Computed values

orthorhombic germanium(II) sulfide (GeS) (space group Cmcm) / rev-vdW-DF2 / formation energy: -0.36 eV per atom; vs measured: GeS (orthorhombic, Pnma): formation enthalpy = -69 kJ/mol, or -0.358 eV/atom
orthorhombic NiNbGe₂Si₂ (space group F222), in the unit cell of HfNiGe₂Si₂ / LDA / DOS within ~0.2 eV of E_F: 0.631 states/eV per atom
tetragonal AgCd₂Sr (space group P4/mmm) / PBE+D4 (remark: doubtful) / DOS within ~0.2 eV of E_F: 0.477 states/eV per atom
Zn₃GeSSe₂Te, atomically thin sheet / PBE / ionization potential (IP): 4.99 eV
hexagonal Pb₂Ca (space group P6₃/mmc), -2% isotropic strain within the (0001) plane / revPBE / DOS within ~0.2 eV of E_F: 0.446 states/eV per atom / total energy per atom referenced to zero strain: 8.057 meV atom⁻¹ / average in-plane normal stress (+ tensile, − compressive): -1.568 GPa
clinopyroxene CoCaSi₂O₆, [010] axis strained uniaxially by -1% / rigid-ion Morse (force field) / total energy per atom referenced to zero strain: 0.461 meV atom⁻¹ / stress along the uniaxial loading direction (positive for tension): -1.317 GPa
MnFe3Ni3Co (space group Pmm2), at 6 GPa / PBEsol / magnetization M: 1.63 μB/atom
tetragonal MnBaSb₂ (space group I4/mmm), [110] axis strained uniaxially by +1.5% / AM05 / magnetization M: 0.00 μB/atom
cubic sodium metatantalate, +3% isotropic strain within the (001) plane / GW (G₀W₀@PBE) / computed lowest direct bandgap: 4.162 eV; vs measured: unstrained NaTaO3 (perovskite, Pnma): band gap = 4.0 eV (powder, solid-state synthesis at 850 °C)
Cs2BaPbCl6 (space group P4/mmm) / PBE / electron effective mass: 0.39 m₀
C15 Ir₂La, under biaxial strain of -4.5% in the (001) plane, other dimensions fixed / PBE / mean nearest-neighbor separation: 2.767 Å / shortest center-to-vertex distance in the Ir coordination polyhedron: 2.612 Å / largest Ir–ligand distance in the first coordination shell: 2.674 Å
trigonal Cd₂SSe (space group P3m1) / HSE06 / computed bandgap: 1.78 eV
rhombohedral NbTiO₄ (space group R3̄m) / SevenNet-0 (machine-learned potential) / V/N: 10.0 A^3/atom
aluminium (Al) / LDA / polycrystalline shear wave velocity: 3.296 km s⁻¹ / Θ_D (elastic): 438.1 K; vs measured: transverse speed of sound = 3.13 km/s, Debye temperature = 390 K (fcc, 298 K)
orthorhombic NiPdSi₂ (space group Pmn2₁), [001] axis strained uniaxially by -1% / r2SCAN / computed bandgap: 0.00 eV
orthorhombic TiZr₃N₄ (space group Imma) / LAK / DOS within ~0.4 eV of E_F: 0.381 states/eV per atom